BaCr2P4O14 (P-1, triclinic) by r2SCAN+U => modulus of elasticity in shear 54.0 GPa, Young's modulus of elasticity 126 GPa, negative ratio of transverse to axial strain 0.17, mass density 3.54 g/cm^3, K 60.0 GPa, universal anisotropy index A^U 0.62